{"compound": "CoSi2", "space_group": "Fm-3m", "system": "brittle cleavage along a (111) sheet of Hf solutes occupying Co lattice sites, CaF2-type structure, Hf areal density 2.05 nm⁻² or 1 per 4 in-plane primitive cells, neutral supercell, cut between layers spaced 1.53 Å, Si outermost on both faces", "method": "r2SCAN+rVV10 on r2SCAN geometries", "remark": "not checked against measurements", "change in relaxed cleavage energy per hafnium atom (energy of segregation from the crystal to the cleaved surface, negative means embrittlement) [eV]": -1.78, "relative change in relaxed cleavage energy compared with the pristine crystal [%]": -15.2, "energy per unit cross-sectional area to cleave into two relaxed surfaces [J/m²]": 3.26}
{"compound": "pristine (110) facet of Ta", "system": "ordered monolayer of the thiol C12H10S (R-SH → RS* + ½ H2, R = biphenyl-4-yl)", "method": "rev-vdW-DF2", "remark": "not checked against measurements; a small difference, which magnifies errors; at one density or more, a packing with broken molecules is lower, so the layer may not last", "ΔE_rxn per additional molecule for a coverage change from 3.72 to 4.35 nm⁻² (exothermic if negative) [eV]": -3.3}
{"compound": "pristine anatase TiO2(101)", "system": "surface Ti atom (bonded to 5 O, and to Cl of the adsorbate; 0.7 Å below the adsorbate-free surface's top heavy atom) beside reacted SiH2Cl2 (split into ClH2Si (on O and Ti) and Cl (on Ti)), surface concentration Γ = 0.86 nm⁻²", "method": "r2SCAN on r2SCAN+rVV10 geometries", "remark": "other products may be lower; less sure, as electrons probably drifted into a level that the hole pulls down", "Bader charge of Ti with the core hole (hole charge included) [e]": 2.06}
{"compound": "reaction Ru(cymene)(tmm)* → Ru(cyclo[C(CH(CH3)2)CHCHC(CH2)CHCH])(tmm)* + H* on Ru(0001) precovered with 7.5 CO per nm²", "system": "1.59 nm² cell, cymene: p-cymene, tmm: trimethylenemethane", "method": "rev-vdW-DF2", "d(C–H) at the transition state for the bond being cleaved [Å]": 1.51, "ν_imag of the transition state (magnitude, slab frozen) [cm-1]": 854, "net atomic Bader charges summed over the adsorbate in the transition state [e]": 0.31, "ZPE correction to the forward barrier [eV]": -0.13}
{"compound": "elementary step H2O* → OH* + H* on EtCp-covered Ir(111) (1.9 EtCp nm⁻²)", "system": "surface cell area 1.61 nm²", "method": "r2SCAN+rVV10//rev-vdW-DF2", "remark": "not checked against measurements", "surface reaction energy ΔE, each adsorbate in its own cell [eV]": 0.20}
{"compound": "the reactant complex of the gas-phase oxidative addition RuH2(PF3)3 + CH3OH → RuH3(CH3O)(PF3)3", "system": "singlet", "method": "PW6B95-D3(BJ)//ωB97X-D3(BJ)", "remark": "not checked against measurements", "H − H(separated reactants) at 298 K [kJ/mol]": -76.3}
{"compound": "a free-standing (001) film of 6 cation layers cut from polar orthorhombic (Pca21) Hf0.5Zr0.5O2", "system": "polar axis c, Hf and Zr in alternate planes, 1×2 cell, with 2 × (OH⁻ added on the positive face and H⁺ added on the negative face), doped with 1 Ta for Hf and 1 N for O per 53 Å² cell, dopants in the middle layers", "method": "one-shot HSE06 on r2SCAN+rVV10 orbitals and geometries", "remark": "not checked against measurements", "Ta substitution energy, monoclinic TaON in, monoclinic HfO2 out [eV per Ta]": 0.510}
{"compound": "ferroelectric LiNbO3", "space_group": "R3c", "system": "substitutional Er impurity at the Li site (ErLi), under the most favourable growth conditions for the dopant, Δμ_Er = -4.85 eV and Δμ_Li = -1.75 eV relative to the elemental phases", "method": "r2SCAN with HSE06 band edges", "remark": "the guest's 4f shell is frozen; not checked against measurements", "defect formation energy of the +2 charge state for E_F at the valence band edge [eV]": -6.64, "midgap formation energy [eV]": -1.61}
{"compound": "Si-I", "system": "pair made of substitutional S and substitutional As (SSi–AsSi), charge 0, spin 1/2, about Cs symmetry, nucleus: Si with 4 Si at 2.35 to 2.36 Å, 3.84 Å from the atom with the most spin, mean of 2 alike", "method": "DD-PBE0 on HSE06 geometries", "remark": "the cell is far too small for this state; the isotropic part lacks core polarization", "²⁹Si isotropic hyperfine coupling constant [MHz]": -18.1, "A_dip(²⁹Si) (A∥ = A_iso + 2A_dip) [MHz]": -0.62}
{"compound": "aqueous Si–N bond breaking in SiH(OH)2–NHSiH3 (model cluster for silicon nitride) by the HO2⁻ ion without breaking its O–O bond", "system": "1 M etchant, 3 more waters treated explicitly, associative channel", "method": "LC-ωPBE-D3(BJ)/SMD//B3LYP-D4", "remark": "this method missed its lab check; the change with temperature is unreliable; ωB97M-V's Si-N barriers are far below those from measured etch rates", "base-10 logarithm of the per-bond Eyring rate in s⁻¹ at 80 °C and an etchant concentration of 1 mol L⁻¹": 7.6}
{"compound": "gaseous Ga(NH2)(NHtBu)2", "system": "name: amidobis(tert-butylamido)gallium", "method": "binary-encounter-Bethe (BEB) theory on Hartree-Fock orbitals with an ωB97M-V threshold", "remark": "not checked against measurements", "σ_ion (total, electron impact, 70 eV) [Å²]": 30.4, "σ_ion (total, electron impact, 100 eV) [Å²]": 29.9, "σ_ion (total, electron impact, 200 eV) [Å²]": 24.2, "σ_ion (total, electron impact, 500 eV) [Å²]": 14.5, "σ_ion (total, electron impact, 1000 eV) [Å²]": 8.90}
{"compound": "hydroxylated m-HfO2(-111) slab with 2.3 singly coordinated and 2.3 bridge-bonded OH groups per nm² of surface", "system": "Cl atom (bonded to S, and to Hf of the surface) of intact adsorbed SOCl2, surface concentration Γ = 0.76 nm⁻²", "method": "HSE06 ΔSCF on r2SCAN+rVV10 geometries", "remark": "not checked against measurements; partly dissociated, with a bond stretched by over 18%; at best metastable, as a reacted form is lower", "Cl 2p3/2 binding energy minus that of Cl bonded to S in gaseous SOCl2 [eV]": -3.05}
{"compound": "hexagonal BN", "system": "substitutional Al impurity at the B site (AlB), net spin moment: 1 μB for charge -1, 0 μB for charge -2", "method": "HISS + one-dimensional multiphonon theory with HSE06 coupling", "remark": "one charge is never the lowest (negative U); the repulsion is overstated; such values missed their lab check badly, and real capture can be far faster", "direct non-radiative multiphonon capture cross-section for electrons at 300 K, defect initially in charge state -1 [cm²]": 3e-20}
{"compound": "a Ga vacancy near the interface of Al2O3 on In0.5Ga0.5As(110)", "system": "5.0 Å into the In0.5Ga0.5As from interface 1, the upper (110) face of In0.5Ga0.5As against Al2O3, at a site bonded to 4 As", "method": "TASK", "remark": "one site in one model; includes a wider rearrangement of the stack; the defect moves or rebonds away from this site; not converged with the cell's size; the same calculation in HSE06 missed its lab check", "+1/-3 trap level above the In0.5Ga0.5As valence band edge [eV]": 0.28}
{"compound": "hydroxyl-terminated α-Al2O3(0001) at a bridging OH coverage of 15.3 nm⁻²", "system": "surface O atom (bonded to 2 Al, and to Ga of the adsorbate; level with the adsorbate-free surface's top heavy atom; one of 2 alike) beside the adsorbed product of the step O-H* + O-GaEt2* → (O)2GaEt* + C2H6 (earlier: GaEt3 binds at O-H and loses Et as C2H6), surface concentration Γ = 0.73 nm⁻²", "method": "r2SCAN on r2SCAN+rVV10 geometries", "remark": "the product may have lower forms", "Bader atomic charge q(O) in the electronic ground state [e]": -1.50, "Bader charge of O with the core hole (hole charge included) [e]": -0.86, "peak-to-peak variation of the initial-state oxygen 1s shift among like atoms [eV]": 0.21}
{"compound": "ZrBr3–Br bond-breaking step ZrBr4* → ZrBr3* + Br* on Al-terminated D023-ZrAl3(110)", "method": "r2SCAN+rVV10//rev-vdW-DF2", "remark": "the same calculation in rev-vdW-DF2 missed its lab check", "forward activation barrier from the adsorbed reactant [eV]": 0.94, "apparent activation barrier, referenced to the gas-phase reactant [eV]": -1.74}